Computed values

bare monoclinic HfO2(-111), N atom (in C4H12HfN2; bonded to 2 C and Hf) of the adsorbed product of the step Hf(NMe2)3* → Hf(NMe2)2* + NMe2* (earlier: Hf(NMe2)4 dissociates at its bond to NMe2), coverage 0.76 per nm² | r²SCAN ΔSCF on r²SCAN+rVV10 geometries (remark: not checked against measurements; the product may have lower forms) | N 1s XPS chemical shift vs. N bonded to 2 C and one Hf in gaseous tetrakis(dimethylamido)hafnium -0.21 eV | initial-state N 1s CLS vs N bonded to 2 C and Hf in Hf(NMe2)4(g) 0.77 eV | final-state contribution to the N 1s binding energy shift relative to N bonded to 2 C and Hf in gas-phase Hf(NMe2)4 -0.98 eV
hydroxylated w-ZnO(0001) with a bridging OH coverage of 5.6 nm⁻², N atom (in NH2; bonded to 2 H, and to 2 Zn of the surface) of the adsorbed product of the step OH* + NH3 → NH2* + H2O, adsorbed at an areal density of 0.92/nm² | PBEsol ΔSCF on r²SCAN+rVV10 geometries (remark: not checked against measurements; the slab has an unscreened polarization field; the product may have lower forms) | N 1s BE shift from N with 3 bonded H neighbors in NH3 vapor -4.17 eV
surface-hydroxylated anatase TiO2(001) (4.7 OH_t/nm²), N atom (in C7H20NSi, which has no bond to the surface; bonded to H, 2 C and Si; donating an H bond to O) of reacted SiMe3(NEt2) (turned into C7H20NSi (with H from the slab, with no bond to the surface)), adsorbed at an areal density of 0.78/nm² | r²SCAN ΔSCF on r²SCAN+rVV10 geometries (remark: not checked against measurements; the real surface's full reconstruction is left out; other products may be lower) | core-level N 1s binding-energy shift (relative to N bonded to 2 C and Si in gaseous SiMe3(NEt2)) 3.01 eV | initial-state part of the N 1s shift (relative to N bonded to 2 C and Si in gaseous SiMe3(NEt2)) 4.05 eV | final-state (screening) part of the N 1s shift (relative to N bonded to 2 C and Si in gaseous SiMe3(NEt2)) -1.04 eV